First-principles data

When dissociative electron capture by gaseous ZrO(OH) to give Zr(OH) + O⁻ is calculated with B2GP-PLYP-D3(BJ)//ωB97X-D3(BJ) (remark: not checked against measurements; spin-contaminated), the thermochemical threshold energy at 0 K is 6.47 eV.

When O-deficient, Ba-doped monoclinic Hf0.5Zr0.5O2 (P21/c), 9.38% of cation sites holding Ba and 4.69% of O sites empty for charge neutrality (stress-free, Zr15Hf14Ba3O61 SQS supercell, one configuration) is calculated with r2SCAN+rVV10, the mean Bader charge of Ba is 1.55 e, the mean Bader charge of Hf is 2.70 e, the mean Bader charge of Zr is 2.67 e and the mean Bader charge of O is -1.35 e.

We ran RPBE on Mn at the Σ3 (111)[1-10] symmetric tilt grain boundary in fcc Cu (one solute atom per 0.66 nm²) (remark: the same calculation in r2SCAN missed its lab check) and found that its segregation energy from a substitutional site in bulk Cu (negative if bound) (most stable site) is 0.02 eV.

We ran PBEsol on (0001) cleavage through a layer of interstitial H in Co (cobalt) (P63/mmc) (38.25 H atoms/nm² (2 per primitive in-plane cell), charge-neutral supercell, cleaved between atomic layers 1.98 Å apart) (remark: not checked against measurements) and found that its change in the rigid work of separation per H atom (from the pure crystal's) is -0.22 eV, its peak traction (in rigid separation) is 33.4 GPa and its relative change in the peak traction (from the pure crystal's) is -8.2 %.

We ran LDA on Be/Si co-substituted wurtzite GaN with cation-site fractions of 16.7% Be and 16.7% Si (0 GPa, Ga32Be8Si8N48 quasirandom supercell, single configuration, one polar domain) (remark: not checked against measurements) and found that its piezoelectric constant e33 is 0.73 C/m², its piezoelectric constant e31 is -0.33 C/m², its piezoelectric constant e15 is -0.23 C/m² and its piezoelectric constant e31,f of a clamped film is -0.50 C/m².

When the reaction SiH2Cl* → SiH2* + Cl* (decomposition of an adsorbed fragment; the group's Cl moves to a surface Si atom that is three or more bonds from its site, and its Si atom bonds to a surface Si atom that is two bonds from its site) at the two atoms of one dimer (Ge-SiH2Cl and Ge-Cl) on clean Si(001)-(2×1) apart from the reaction site (2.36 nm² supercell) is calculated with rev-vdW-DF2//r2SCAN+rVV10 (remark: r2SCAN+rVV10 missed its lab check on barriers; a state with two lone dangling bonds may have a lower, spin-polarized form), the activation barrier is 0.54 eV and the reverse barrier is 0.93 eV.

We ran PBEsol on wurtzite GaN doped with 8.33% Gd on the cation sites ((0001) layer biaxially strained by +2%, one Ga44Gd4N48 quasirandom cell, no configurational averaging) (remark: not checked against measurements) and found that its lattice constant a is 3.304 Å and its lattice constant c is 5.161 Å.

We ran r²SCAN on the (101) twin boundary of NiSi with the MnP structure (remark: a lower structure may exist) and found that its shortest Ni-Ni distance is 2.54 Å, its shortest Ni-Si distance is 2.23 Å and its shortest Si-Si distance is 2.62 Å.

We ran ωB97M-V//PBE0-D3(BJ) on the gas-phase reaction SiBr3CH3 → SiBr3 + CH3 (remark: not checked against measurements) and found that its reaction enthalpy at 298 K is 383.4 kJ/mol.

We ran r²SCAN on C trapped at a vacancy of Au in AuAl2 (Fm-3m) (C next to 6 Al, including the vacancy's formation, C taken from diamond, removed Au referred to the pure element) (remark: not checked against measurements) and found that its solution energy (without zero-point energy) is 3.58 eV.

When the etch step *RuO + *O → RuO2(g) (the Ru is an adatom, and takes O from the terrace) on Ru(0001) with 8.9 O per nm² on its terrace (1.01 nm² cell) is calculated with rev-vdW-DF2//r2SCAN+rVV10 (remark: not checked against measurements), the activation barrier is 0.48 eV and the reverse barrier (from the adsorbed products) is 0.77 eV.

When Ca1 In4 Ni1 (Cmcm) (geometry optimized at the r²SCAN level, axis convention a < c < b) is calculated with r2SCAN+SOC + Boltzmann transport with a constant mean free path (remark: the same calculation in r2SCAN missed its lab check), the ordinary weak-field Hall coefficient at 295 K (negative if electron-like) (field along a) is 0.938 ×10⁻¹⁰ m³/C, the ordinary weak-field Hall coefficient at 295 K (negative if electron-like) (field along b) is 1.18 ×10⁻¹⁰ m³/C, the ordinary weak-field Hall coefficient at 295 K (negative if electron-like) (field along c) is 3.52 ×10⁻¹⁰ m³/C and the ordinary weak-field Hall coefficient at 295 K (negative if electron-like) (averaged over directions) is 1.88 ×10⁻¹⁰ m³/C.

We ran r2SCAN + T-matrix and Boltzmann transport on a substitutional tantalum dopant (Ta(Si)) in diamond cubic silicon (q = +1, Ta relaxed off-site, no electron–phonon scattering, defect density 1e20 cm⁻³) (remark: this method missed its lab check on dopants that give free carriers) and found that its reduction of the lattice thermal conductivity at 300 K is 72 % and its added thermal resistivity at 300 K is 16 m K/kW.

We ran DD-PBE0 on r2SCAN geometries on an In atom inserted into amorphous Si2N2O (averaged over the lowest-energy site in each cell) (remark: not checked against measurements; a learned potential made the glass; charge or spin leaves the guest in some cells; the guest binds to a flaw of the glass in some cells) and found that its transition level above valence band (+1/0) is 3.86 eV.

We ran LAK on r2SCAN geometries on an O atom (bonded to 3 Ga; 2.69 Å from the defect) at an O vacancy (charge +2; the missing O was bonded to 4 Ga; nearest metals Ga at 2.1 Å, Ga at 2.2 Å, Ga at 2.3 Å, Ga at 2.4 Å and Ga at 3.3 Å) in am-Ga2O3 (remark: such values missed their lab check; a learned potential made the glass) and found that its quadrupole coupling C_Q of ¹⁷O is 6.15 MHz.

We ran r2SCAN+rVV10 on a 6-atom W cluster on bare CoSi2(111), ending in a Si-Co-Si trilayer (lowest flat-lying form) (remark: the flat form isn't level) and found that its shortest W-W distance within the cluster is 2.52 Å, its shortest distance to a surface Si atom is 2.42 Å, its net Bader charge on the cluster is 0.97 e, its net Hirshfeld spin moment on the cluster is 0.0 μB and its adhesion energy against the free cluster frozen in this shape (positive if bound) is 27.91 eV.

We ran r²SCAN on a Zn atom (bonded to 3 O; to 4 O without the defect; 1.63 Å from the defect) at an O vacancy (charge 0; the missing O was bonded to 2 In and 2 Zn; nearest metals Zn at 1.6 Å, Zn at 1.8 Å, In at 1.9 Å, In at 2.8 Å and Zn at 2.9 Å) in a-In-Zn-O (cation ratio In:Zn = 1:3) (remark: such values missed their lab check; a learned potential made the glass) and found that its quadrupole coupling C_Q of ⁶⁷Zn is -11.9 MHz and its field-gradient asymmetry η is 0.65.

When an In atom (bonded to 7 O; to 6 O without the defect; 3.52 Å from the defect) at interstitial H (charge -1; as H on metal; nearest metals Zn at 1.6 Å, Zn at 1.7 Å, In at 2.6 Å, In at 2.7 Å and In at 3.5 Å) in amorphous In-Ga-Zn-O (In:Ga:Zn = 3:1:1) is calculated with r²SCAN (remark: not checked against measurements; a learned potential made the glass; usually not the lowest form at this charge; includes a lasting rearrangement of the glass; without the cell's charged background, about 0.2 eV higher per unit of positive charge; with the core hole its sign may differ), the initial-state In 1s binding-energy shift (relative to its element's mean in the defect-free film) is 0.17 eV and the initial-state In 1s binding-energy shift (relative to the same atom without the defect) is -0.01 eV.

We ran RPBE on the fcc Ir(111) / 7 atomic planes of bcc Ta(110) / fcc Ir(111) junction (listed from the bottom up, matched at 6:5:6 surface cells, strained by up to 0.9%, each crystal's close-packed rows turned from the last one's by 19° then 19°, the two leads twinned) (remark: the same calculation in r2SCAN missed its lab check; an idealized interface) and found that its work of adhesion (between the Ta and the upper Ir) is 4.86 J/m².

We ran LC-ωPBE-D3(BJ)/SMD//B3LYP-D4 on the aqueous cleavage of the Al-O bond of Al(OH)2(H2O)-OSi(OH)3 (a cluster model of a silicate of Al) by oxalic acid (pathway with the entering group first bound to the metal, at 1 M etchant with 3 more explicit waters) (remark: this method missed its lab check; the metal has fewer neighbors than in many solids, so may react far more easily than its film; the metal may hold too few waters; ωB97M-V's barriers on metals are below measured ones; forms with a further bridge, which can be much lower, were left out) and found that its Gibbs energy barrier at 25 °C (largest rise from the reactants or any minimum reached first) is 57.2 kJ/mol and its log10 of the Eyring rate per bond in s⁻¹ (25 °C, 1 mol/L of etchant) is 2.8.

When gaseous RuF3 (name: ruthenium trifluoride) is calculated with binary-encounter-Bethe (BEB) theory on Hartree-Fock orbitals with an ωB97M-V threshold (remark: not checked against measurements; Hartree-Fock's electronic state may differ from DFT's), the peak total electron-impact ionization cross section is 6.84 Å² and the electron energy at the peak of the ionization cross section is 117 eV.

When a surface Mo atom (bonded to 10 Mo, and to 2 C of the adsorbate; 0.2 Å above the adsorbate-free surface's top heavy atom; one of 2 alike) beside intact adsorbed tricarbonyl(2,3-dimethylbutadiene)ruthenium on pristine molybdenum (110) substrate (adsorbate coverage of 0.89 per nm²) is calculated with r2SCAN on r2SCAN+rVV10 geometries (remark: at best metastable, as a reacted form is lower), the Bader charge of Mo (ground state) is 0.49 e and the Bader charge of Mo (with the core hole, counting its charge) is 0.03 e.

When a free-standing (0001) film of 5 cation layers cut from layered hexagonal (P63/mmc) AlN (indexed with a = 3.3 Å, b = 3.3 Å, c = 4.1 Å, no adsorbates) is calculated with HSE06 on r2SCAN+rVV10 geometries (remark: not checked against measurements; the k-mesh can miss a band edge), the electron affinity (from the bulk band edge, mean of both faces) is 0.66 eV.

When Cu on Hf's site in HfZrO4 (Pc) (polar orthorhombic phase, Hf and Zr in alternate (001) planes, charge -1, spin 1, about C1 symmetry, nucleus: Cu with 5 O at 1.93 to 2.09 Å, part of the defect and with the most spin) is calculated with HSE06 (remark: transition-metal guests' couplings missed their lab check; the orbital term is left out, and may be large), the axial ⁶³Cu hyperfine coupling b (A∥ = a + 2b) is 21.0 MHz.

We ran r²SCAN on Al1 Mg1 Si1 (Pnma) (remark: not checked against measurements) and found that its ballistic conductance per area (across the (001) plane) is 0.567 ×10¹⁵ S/m², its ballistic conductance per area (across the (100) plane) is 0.276 ×10¹⁵ S/m², its ballistic conductance per area (across the (010) plane) is 0.658 ×10¹⁵ S/m², its ballistic conductance per area (across the (110) plane) is 0.580 ×10¹⁵ S/m², its ballistic conductance per area (across the (101) plane) is 0.410 ×10¹⁵ S/m² and its ballistic conductance per area (across the (011) plane) is 0.622 ×10¹⁵ S/m².

When a surface Ru atom (bonded to 6 Al and 4 Ru, and to C and O of the adsorbate; 0.1 Å above the adsorbate-free surface's top heavy atom; one of 3 alike) beside intact adsorbed dicobalt hexacarbonyl tert-butylacetylene on clean RuAl(110) slab (adsorbate coverage of 1.00 per nm²) is calculated with r2SCAN ΔSCF on r2SCAN+rVV10 geometries (remark: its lab check passed, but had no case like this; at best metastable, as a reacted form is lower), the core-level Ru 3d5/2 binding-energy shift (relative to the substrate's own line) is 0.30 eV, the initial-state part of the Ru 3d5/2 shift (relative to the substrate's own line) is 0.36 eV and the final-state (screening) part of the Ru 3d5/2 shift (relative to the substrate's own line) is -0.06 eV.

We ran LDA on r2SCAN+rVV10 geometries on V_N at a (10-10) 180° domain wall in wurtzite GaN (inversion domain boundary of zigzag IDB* type, charge state +1, wall area per defect 99 Å²) (remark: not checked against measurements; uncorrected for its images' field, which can attract the wall) and found that its binding energy to the wall (positive if they attract) is 0.251 eV and its size of its energy difference between the two domains is 0.000 eV.

When a carbon–silicon divacancy (v(C)–v(Si)) in 3C-silicon carbide (lowest-energy structure taken separately for each charge) is calculated with DD-r2SCAN (remark: not checked against measurements), the lowest principal value of the elastic dipole (positive if it expands the crystal) (charge +1, Fermi level at the valence band top) is -4.1 eV, the middle principal value of the elastic dipole (positive if it expands the crystal) (charge +1, Fermi level at the valence band top) is -1.4 eV and the highest principal value of the elastic dipole (positive if it expands the crystal) (charge +1, Fermi level at the valence band top) is 7.4 eV.

We ran PBEsol on the band of the bend of OH bonded to two Hf (mixed with the Hf-O stretch of OH bonded to two Hf; the 4th highest in wavenumber of 5 such; one mode per cell) at the reacting site after the step O-H* + HfCl4 → O-HfCl3* + HCl on hydroxylated monoclinic HfO2(-111) slab carrying 2.3 bridging and 2.3 terminal OH groups per square nanometer (1.3 nm² surface cell) (remark: such values missed their lab check in r2SCAN+rVV10; the product may have lower forms; less sure, as it couples to atoms that were held) and found that its harmonic wavenumber is 597 cm-1.

We ran LC-ωPBE-D3(BJ)/SMD//B3LYP-D4 on the aqueous reaction [PH(O)2(OCH2CH3)]⁻ + H2O → CH3CH2OH + [PH(O)2(OH)]⁻ (1 mol dm⁻³ in pure water, undissociated forms, no explicit solvent) (remark: checked against only a few measurements) and found that its Gibbs energy of reaction at 25 °C is -3.6 kJ/mol.

When Si vacancy in YSi (Cmcm) is calculated with r2SCAN + transition-state theory with r2SCAN vibrations (remark: this method missed its lab check on diffusion in compounds; uses lower magnetic states in which it wasn't relaxed), the log10 of the defect's own diffusion coefficient in cm²/s at 300 °C (along c) is -10.3.

When the etch step *RhF3 + *F → RhF4(g) (the Rh is an adatom, and takes F from the terrace) on Rh(111) with 9.1 F/nm² on the terrace (0.99 nm² supercell) is calculated with RPBE//r2SCAN+rVV10 (remark: not checked against measurements; its electronic state is in doubt; r2SCAN+rVV10's magnetism here may be an artefact), the reaction energy (to the adsorbed products, before desorption) is -0.49 eV and the reaction energy (to the adsorbed product in its lowest form found) is -0.43 eV.